Simulation summary

According to DFT (r2SCAN), La3Fe2Al3 (C2/m) has a cell volume per atom of 23.5 Å³ per atom.

According to DFT (r2SCAN), LiNdSn (P63mc) has an optical dielectric constant (real part, 633 nm) of 1.5 and an imaginary dielectric function ε_2(633 nm) of 19.

According to DFT (r2SCAN), Ca3Mg2Rh (C2/c) has an intraband plasma frequency of 3.44 eV, a v_F,rms of 4.40 ×10⁵ m/s, a ρλ of 19.5 ×10⁻¹⁶ Ω m², a minimum plasma frequency of 3.10 eV, a maximum plasma frequency of 3.77 eV and a ρλ product along the best axis of 17.1 ×10⁻¹⁶ Ω m².

According to DFT (r2SCAN), Th3MoN6 (Cmc2_1) has an energy separation between the two highest valence bands of 0.12 eV.

According to DFT (r2SCAN), BiTa2O6F (Imma) has a density of states effective mass for electrons of 0.66 m_0, an effective density of states at the conduction band edge at 300 K of 1.3e+19 cm⁻³, an energy difference between the first and second conduction bands of 0.59 eV, an effective hole mass of 4.8 m_0, a hole density-of-states effective mass of 8.4 m_0 and an effective valence band density of states (300 K) of 6.1e+20 cm⁻³.

According to DFT (r2SCAN), V3Mo2Mn (Cmmm) has a magnetization M of 0.00 μB per atom.

At the r²SCAN+U level, Ba2ScMoO6 (P42/mnm) shows a K/G of 1.70, a v_l of 6.76 km/s, a sound velocity v_T (shear mode) of 3.88 km/s, a Debye sound velocity v_D of 4.31 km/s, a T_Debye of 535 K and a κ_min of 1.4 W/(m·K).

At the r²SCAN+rVV10 level, Ca3N (P63/mcm) shows a modulus of elasticity in shear of 14.2 GPa, a Young modulus of 36.4 GPa, a lateral contraction ratio ν of 0.28, a crystal density of 1.91 g/cm3, an inverse volume compressibility of 26.1 GPa and a universal anisotropy index A^U of 4.0.

According to DFT (r2SCAN), Rb6TeO6 (R-3) has a formation energy per atom of -1.44 eV/atom.

According to DFT (r2SCAN), HfNbC2 (P4/mmm) has a reflectance dip wavelength of 630 nm and a reflectance at the dip minimum of 30 %.

At the DFT (r2SCAN) level, BaTe4O9 (C2/c) shows an electron effective mass m* of 2.00 m_0.

At the DFT (r2SCAN) level, CaCdSi2O6 (P-1) shows a density of states effective mass for electrons of 0.48 m_0, an effective density of states at the conduction band edge at 300 K of 8.3e+18 cm⁻³, an energy difference between the first and second conduction bands of 2.08 eV, an effective hole mass of 4.6 m_0, a hole density-of-states effective mass of 6.9 m_0 and an effective valence band density of states (300 K) of 4.6e+20 cm⁻³.